Compound	Space group	System	Method	Remark	Formation energy [eV]
CuN3C3H4Cl	P-1	neutral Cu-on-C antisite (site 1 of 3), 24-atom cell, from the pure elements	PET-OMat-S+D3(BJ) (machine-learned potential)	-	3.1
NbWCo4	P-3m1	O_i^0 defect, pure-element reservoirs, 36-atom supercell	r2SCAN meta-GGA	-	-1.3
Pt2Cu2Al	R-3m	v_Al^0 defect, pure-element reservoirs, 35-atom supercell	r2SCAN meta-GGA	-	1.1
ZrTiTa2Si8	Amm2	neutral Zr-on-Ta antisite, 36-atom cell, from the pure elements	DFT (PBEsol)	doubtful: it relaxed to a cell whose proportions differ from the given one's by over 8%	-1.2
Ag9Zn2Al	P4/mmm	v_Ag^0 defect (site 1 of 4), pure-element reservoirs, 24-atom supercell	r2SCAN+D3(BJ)-ATM	-	0.8
FrInO2	I-42d	v_Fr^0 defect, pure-element reservoirs, 32-atom supercell	r2SCAN+D3(BJ)	doubtful: it includes the strain energy of another functional's geometry	4.1
SrLaTi2O6	I-42m	neutral La-on-Sr antisite, 40-atom cell, from the pure elements	AM05	doubtful: it includes the strain energy of another functional's geometry	-0.1
Sr2IrPt3Ge4	P-4m2	Sr_i^0 defect, pure-element reservoirs, 30-atom supercell	optPBE-vdW	doubtful: it includes the strain energy of another functional's geometry	5.1
Lu2GeSiO7	Cm	H_i^0 defect, pure-element reservoirs, 33-atom supercell	MACE-MPA-0 (machine-learned potential)	-	0.4
GaAl5As3Sb3	Pm	v_Sb^0 defect (site 2 of 3), pure-element reservoirs, 24-atom supercell	HSE06 hybrid DFT	doubtful: it includes the strain energy of another functional's geometry	3.5
La2PbI2	R-3m	v_La^0 defect, pure-element reservoirs, 35-atom supercell	rVV10	-	3.6
Ni2ZnAl2	P-3m1	v_Al^0 defect, pure-element reservoirs, 30-atom supercell	SevenNet-l3i5 (machine-learned potential)	-	2.7
Ca3SbBr3	Pm-3m	Sb_i^0 defect, pure-element reservoirs, 28-atom supercell	r2SCAN meta-GGA	-	2.9
Sc3FeIn3Ge2	P31m	In_Sc^0 defect, pure-element reservoirs, 27-atom supercell	PET-OMAD-S (machine-learned potential)	-	2.3
VCl3	P-31m	Va_Cl^0 defect, V-rich limit, 24-atom supercell	HSE06+D3(BJ)	doubtful: it includes the strain energy of another functional's geometry	0.8
TiPtS2Se2	Pm	Se_Pt^0 defect, pure-element reservoirs, 24-atom supercell	PET-MAD-S 1.6 (machine-learned potential)	doubtful: it includes the strain energy of another functional's geometry	2.3
LaAg5Zn7	C2	v_Zn^0 defect (next to 5 Ag, 2 La and 5 Zn), pure-element reservoirs, 26-atom supercell	HSE06 hybrid DFT	doubtful: it includes the strain energy of another functional's geometry	0.6
Sc2Pt3CuSi4	P-4m2	neutral Si interstitial, 40-atom cell, from the pure elements	DFT (PBEsol)	-	2.1
HfPt6Ga	P4/mmm	neutral Pt vacancy (next to 4 Ga and 8 Pt), 32-atom cell, from the pure elements	HSE06 hybrid DFT	doubtful: it includes the strain energy of another functional's geometry	1.5
MgZn6Se5Te2	R3m	v_Se^0 defect (site 3 of 5), pure-element reservoirs, 42-atom supercell	SevenNet-l3i5+D3(BJ) (machine-learned potential)	-	3.8
Pb5SnS6	C2/m	Sn_i^0 defect, pure-element reservoirs, 36-atom supercell	r2SCAN+rVV10+SOC	doubtful: it includes the strain energy of another functional's geometry	2.1
SrClBr	P4/nmm	Br_i^0 defect, pure-element reservoirs, 24-atom supercell	r2SCAN+rVV10	doubtful: it includes the strain energy of another functional's geometry	1.2
Pb3Zr2TiO9	P3m1	v_O^0 defect (next to 1 Ti and 1 Zr), pure-element reservoirs, 30-atom supercell	DFT-LDA	doubtful: it includes the strain energy of another functional's geometry	5.1
MgTa3Fe8	P3m1	v_Ta^0 defect (next to 12 Fe and 4 Ta), pure-element reservoirs, 36-atom supercell	r2SCAN+rVV10	doubtful: it includes the strain energy of another functional's geometry	3.7
MgScAu2Si2	P-6m2	Au_Sc^0 defect, pure-element reservoirs, 24-atom supercell	HSE06 hybrid DFT	doubtful: it includes the strain energy of another functional's geometry	3.4
Mg7In4Sn	P-3m1	v_Mg^0 defect (site 4 of 4), pure-element reservoirs, 48-atom supercell	PET-OMat-S (machine-learned potential)	-	0.7
Ca2La2Ru	P4/mmm	neutral C interstitial, 30-atom cell, from the pure elements	r2SCAN+SOC	doubtful: it includes the strain energy of another functional's geometry	-0.5
Ir3Al4	R-3m	Al_Ir^0 defect (11-fold site), Al-rich limit, 28-atom supercell	r2SCAN meta-GGA	-	-1.2
Mn2FeGe3	Cmmm	v_Ge^0 defect (site 1 of 2), pure-element reservoirs, 36-atom supercell	r2SCAN meta-GGA	-	2.3
NaYCoWO6	P21	v_Y^0 defect, pure-element reservoirs, 40-atom supercell	r2SCAN+rVV10	doubtful: it includes the strain energy of another functional's geometry	10.4
Ba3WO5Cl2	P21/m	neutral Cu interstitial, 44-atom cell, from the pure elements	r2SCAN+D3(BJ)-ATM	doubtful: it includes the strain energy of another functional's geometry	3.6
Sc4RuRh2Sn	R-3m	Sn_Sc^0 defect (14-fold site), pure-element reservoirs, 32-atom supercell	r2SCAN+SOC	doubtful: it includes the strain energy of another functional's geometry	0.8